First-principles data

At the PBEsol+DMFT level, monoclinic LiY2RuO6 in No. 12 shows a computed band-gap energy of 1.1 eV.